Simulation summary

Formula  Method  Result
Au(111) at +2% strain, 300 °C, 100 Pa  VASP (RPBE)  lowest exchange energy with the second layer 0.00 eV; barrier of O + H 0.77 eV; barrier of OH + H 0.31 eV
Cu(111) at −1.5% strain, 250 °C, 100 Pa  VASP (RPBE)  lowest exchange energy with the second layer 0.00 eV; barrier of O + H 1.03 eV; log10 of the cleaning time in seconds -0.12
Cu/Ru(0001) (ε = −1.5%, T = 230 °C, p = 3 Pa)  VASP (RPBE)  lowest exchange energy with the second layer 1.30 eV; barrier of O + H 1.02 eV; log10 of the cleaning time in seconds 0.99
Rh(111), 250 °C, 100 Pa  Ours   (PBE)  lowest exchange energy with the second layer 0.00 eV; barrier of O + H 1.09 eV; barrier of OH + H 0.79 eV; log10 of the cleaning time in seconds -2.90
+1.5% strained Pt3Sn/Rh(111) surface at 250 °C  Ours   (PBE)  lowest exchange energy with the second layer 0.25 eV; M-CO stretch of atop CO 479 cm⁻¹; desorption temperature 314 K; CO coverage 0.019 ML
−2% strained Pd3Zn/Rh(111) surface at 285 °C  Ours   (PBE)  lowest exchange energy with the second layer 0.46 eV; CO adsorption energy -1.51 eV; M-CO stretch of atop CO 435 cm⁻¹; C-O stretch of atop CO 2057 cm⁻¹
Pt-covered Ru(0001) held at 180 °C under 10000 Pa  RPBE  lowest exchange energy with the second layer 0.93 eV; barrier of O + H 0.73 eV; barrier of OH + H 0.31 eV
Os3Cu-covered Ru(0001) at P = 100 Pa and T = 300 °C  Ours   (PBE)  lowest exchange energy with the second layer -0.29 eV; barrier of O + H 1.86 eV; barrier of OH + H 1.07 eV; log10 of the cleaning time in seconds 4.31